Calculated properties

amorphous In-Ga oxide (In:Ga = 1:1), In atom (bonded to 5 O; 2.54 Å from the defect) at interstitial H (charge -1; as a hydroxyl; nearest metals Ga at 2.3 Å, Ga at 2.5 Å, In at 2.5 Å, In at 3.2 Å and In at 3.2 Å) by DFT (r2SCAN) (remark: not checked against measurements; a learned potential made the glass; metals trap two of the electrons, and in HSE06 such forms are almost never as stable as charge +1; includes a lasting rearrangement of the glass; without the cell's charged background, about 0.2 eV higher per unit of positive charge; with the core hole its sign may differ) => initial-state In 1s binding energy relative to the average for indium in the defect-free film -0.39 eV, In 1s binding energy shift in the initial-state approximation, relative to the same atom without the defect -0.08 eV
corundum (Al2O3), O-site N, spin magnetic moments of 1 and 0 μB in charge states +4 and +3, respectively by DFT (r2SCAN) (remark: it has rearranged away from the named sites; the same atoms are lower as another defect; an unsure charge correction; one charge would lose its carrier to a band; such barriers missed their lab check, and real ones can be far lower) => classical thermal barrier for hole capture from the 1D configuration-coordinate model, starting charge state +3 0.76 eV
the aqueous conversion of [Ga(C4H13N3)(H2O)3]³⁺ (octahedral, singlet, ligand bound by 3 amine N) to [Ga(C4H14N3)(OH)(H2O)3]³⁺ (octahedral, singlet, ligand bound by 2 amine N, protonated at amine N), balanced by liquid water; ligand, in any protonation state: diethylenetriamine by ωB97M-V/SMD//B3LYP-D4 with 12 explicit outer waters and a learned potential's vibrations (remark: not checked against measurements; unsure by about 10 kJ/mol) => standard Gibbs energy difference (products − reactants) at 25 °C 19.0 kJ/mol
amorphous In-Zn oxide (In:Zn = 1:5), Zn atom (with a share of the trapped electrons; neighbours O at 1.97, 2.03 and 2.10 Å; nearest metal Zn at 2.56 Å; 1.56 Å from the defect) at an O vacancy (charge 0; the missing O was bonded to 4 Zn; nearest metals Zn at 1.6 Å, Zn at 1.7 Å, Zn at 1.8 Å, Zn at 2.5 Å and In at 3.0 Å) by DFT (r2SCAN) (remark: not checked against measurements; a learned potential made the glass; it may ionize in a larger cell; with the core hole its sign may differ) => initial-state Zn 1s binding energy relative to the average for zinc in the defect-free film 0.83 eV, Zn 1s binding energy shift in the initial-state approximation, relative to the same atom without the defect 1.03 eV
bare θ-TaN(0001), ending in Ta, surface Ta atom (bonded to 3 N, and to 2 O of the adsorbate; level with the adsorbate-free surface's top heavy atom; one of 3 alike) beside reacted RuO4 (split into Ru (on Ta) and 4 × O (on Ta)), adsorption density 1.12 nm⁻² by r2SCAN ΔSCF on r2SCAN+rVV10 geometries (remark: its lab check passed, but had no case like this; the surface is metastable, as it has a lower form; its calibration, in a metal, may not carry over; other products may be lower) => E_B(Ta 4f7/2) (E_F = 0, calibrated to one experimental line) 23.30 eV
amorphous indium gallium oxide with an atomic In:Ga ratio of 1:2, O atom (neighbours Ga at 1.88 Å (which has 4 O), Ga at 1.96 Å (5 O), Ga at 2.03 Å (5 O), In at 2.33 Å (6 O)), defect-free, melt-quenched sample 3, broadened by 1 eV, energy scale aligned to the experimental peak of ZnO by r2SCAN with a full core hole (remark: such values missed their lab check; a learned potential made the glass) => E_onset (O K-edge, σ = 0.25 Mb) 533.25 eV, O K-edge absorption centroid position in the 528–548 eV window 538.92 eV, position of the 1st of 3 absorption peaks at the O K edge 534.7 eV, energy of the 2nd of 3 maxima in the oxygen K-edge X-ray absorption spectrum 538.5 eV, energy of the 3rd of 3 absorption maxima at the oxygen K edge 545.3 eV
zinc-blende GeSi, Ge-site S, ordered structure, neutral charge state by PBEsol (partly with r2SCAN force constants) + T-matrix and Boltzmann transport (remark: the same calculation in r2SCAN missed its lab check; rough, as its electronic state depends on the k-points; the real, disordered material conducts heat much less well; the force constants are rough) => critical defect density n_c for a 10% loss of lattice thermal conductivity (LTC) at room temperature 5.3e+17 cm^-3, critical defect density n_c for a 50% loss of lattice thermal conductivity (LTC) at room temperature 1.6e+19 cm^-3
AlN (F-43m), in tension along [110], other stresses relaxed by DFT (r2SCAN) => transverse strain ε_⊥ orthogonal to [001] and the load under an applied tensile strain of 1% 0.1 %, transverse strain ε_⊥ orthogonal to [001] and the load under an applied tensile strain of 2.5% 0.3 %, transverse strain ε_⊥ orthogonal to [001] and the load under an applied tensile strain of 5% 0.8 %, transverse strain ε_⊥ orthogonal to [001] and the load under an applied tensile strain of 7.5% 1.2 %, transverse strain ε_⊥ orthogonal to [001] and the load under an applied tensile strain of 10% 1.7 %, transverse strain ε_⊥ orthogonal to [001] and the load under an applied tensile strain of 12.5% 2.1 %
4H-SiC, pair made of Si-site Mg and Si-site Ti, 4H polytype, charge -1, spin 1/2, on the quasi-cubic site of Si and the quasi-cubic site of Si, about C1 symmetry, nucleus: Si with 4 C at 1.85 to 1.89 Å, 1.85 Å from the atom with the most spin, mean of 2 alike by hybrid DFT (HSE06) => net spin within the atom's Voronoi cell 0.004 electrons, atomic s spin population ρ_s (PAW sphere) -0.003 electrons, p contribution to the site's PAW-sphere spin magnetisation -0.007 electrons, d-projected spin magnetization within the atom's PAW sphere 0.010 electrons
V_O–2H complex near the interface of SiO2 on the polar GaN faces, depth 1.4 Å in a-SiO2 from interface 2 with the N face (000-1) of GaN by hybrid DFT (HSE06) (remark: one site in one model; this method missed its lab check) => Fermi contact coupling of 69Ga at the atom carrying the most spin, charge state +1 6285.4 MHz
Cu(100) with no preadsorbed species, band of the umbrella of CH3 bonded to N (mixed with the antisymmetric deformation of CH3 bonded to Si; 2 modes per cell) at the reacting site after the step SiMe3(NMe2) → SiMe3* + NMe2*, computational cell 1.0 nm² in area by r2SCAN+rVV10 (remark: such values missed their lab check in r2SCAN+rVV10; the product may have lower forms) => ω_harm (intensity-weighted mean) 1418 cm⁻¹, harmonic band position after H → D exchange 1072 cm⁻¹
decomposition of surface-bound CH2CH2I to surface-bound C2H4 and iodine adatom on Ru(0001) by harmonic transition-state theory on optB88-vdW//rev-vdW-DF2 (remark: the same calculation in rev-vdW-DF2 missed its lab check on barriers; no saddle, as the path falls straight to the products; a reactant or product has no intact minimum) => log₁₀(k_−1/s⁻¹), reverse step, per site with θ = 1 for each reacting adsorbate, T = 300 °C -5.7
zinc-blende GaAs (F-43m, No. 216), pair made of As-site Se and H in an interstitial position, charge 0, C3v symmetry, local vibrational mode: the highest of 2, mainly a stretch of Ga-H by PBEsol at r2SCAN's lattice => harmonic vibrational frequency (64-site supercell, single k-point) 1597 cm⁻¹
4-atom Pd cluster on the clean buckled-dimer Si(100)-p(2×2) surface, lowest-energy structure found, unreacted with the surface by rev-vdW-DF2 (remark: the same calculation in r2SCAN+rVV10 missed its lab check; an atom lies within the surface; includes the cost of raising sunken adatoms to the surface; the intact adatom is only metastable; rests on an intact structure that is metastable against reacting with the surface; the flat form isn't level) => island binding energy per atom with respect to well-separated adatoms (> 0 if bound) 0.20 eV
hydroxylated (-111) face of monoclinic-phase ZrO2 bearing 4.5 bridging OH groups per square nanometer, C atom (bonded to H and 2 C; one of 3 alike) of intact adsorbed pyridine, adsorption density 0.75 nm⁻² by HSE06 ΔSCF on r2SCAN+rVV10 geometries (remark: not checked against measurements) => C 1s core-level shift relative to C bonded to H and 2 C in gas-phase pyridine, averaged over 3 such atoms -0.43 eV
SnO2(110) (rutile, P4_2/mnm, clean surface), etch step PF3(g) → F (on 1 Sn) + PF2 (on 1 O and 1 Sn) (PF3 breaking its P-F bond), simulation box with 1.29 nm² in-plane area by transition-state theory on r2SCAN+rVV10 (remark: not checked against measurements; sensitive to the slab's thickness) => log₁₀ of the barrier-crossing rate (s⁻¹ per free site) from the gas phase at 600 °C and 1 Torr 3.6, decadic logarithm of the barrier-crossing rate constant in s⁻¹ from the adsorbed state at 25 °C 6.8, decadic logarithm of the barrier-crossing rate constant in s⁻¹ from the adsorbed state at 250 °C 9.1, decadic logarithm of the barrier-crossing rate constant in s⁻¹ from the adsorbed state at 600 °C 10.4